Simulation summary

- Pb2SnSe2Te [#139]: MACE-MPA-0 (machine-learned potential) (remark: without LO-TO splitting) highest Γ-point phonon frequency 114 cm⁻¹
- Li4AlTaO6 [#38]: SevenNet-0 (machine-learned potential) (remark: without LO-TO splitting) highest Γ-point phonon frequency 824 cm⁻¹
- TaSi3C4 [#156]: DFT (PBEsol) (remark: without LO-TO splitting) highest Γ-point phonon frequency 836 cm⁻¹
- Zn2PBr [#156]: PBE+D3(BJ) (remark: without LO-TO splitting) highest Γ-point phonon frequency 354 cm⁻¹
- SrCdZnAs2 [#156]: DFT (PBEsol) (remark: without LO-TO splitting) highest Γ-point phonon frequency 191 cm⁻¹
- ZrSiC2 [R3m]: SevenNet-0 (machine-learned potential) (remark: without LO-TO splitting) highest Γ-point phonon frequency 761 cm⁻¹
- Cu3In2AlO6 [#12]: DFT (PBEsol) (remark: without LO-TO splitting) highest Γ-point phonon frequency 726 cm⁻¹
- Li2AgCd [#216]: PET-OMAD-S (machine-learned potential) (remark: without LO-TO splitting) highest Γ-point phonon frequency 348 cm⁻¹
- Bi4PO4Cl [#12]: DFT (PBE) (remark: without LO-TO splitting) highest Γ-point phonon frequency 467 cm⁻¹
- Mn2SSe [#156]: PET-OMat-S (machine-learned potential) (remark: not the ground state; without LO-TO splitting) highest Γ-point phonon frequency 266 cm⁻¹
- HfZrN2 [P-6m2]: DFT (PBEsol) (remark: without LO-TO splitting) highest Γ-point phonon frequency 656 cm⁻¹
- MoSeTe [#62]: PET-OMat-S+D3(BJ) (machine-learned potential) (remark: without LO-TO splitting) highest Γ-point phonon frequency 322 cm⁻¹
- SrCa3O4 [#12]: MACE-MPA-0+D3(BJ) (machine-learned potential) (remark: without LO-TO splitting) highest Γ-point phonon frequency 464 cm⁻¹
- InGa4P5 [#160]: MACE-MPA-0 (machine-learned potential) (remark: without LO-TO splitting) highest Γ-point phonon frequency 362 cm⁻¹
- TaNbAl6 [#12]: SevenNet-0 (machine-learned potential) (remark: without LO-TO splitting) highest Γ-point phonon frequency 328 cm⁻¹
- TaNb4Ru5 [C2/m]: DFT (PBEsol) (remark: without LO-TO splitting) highest Γ-point phonon frequency 247 cm⁻¹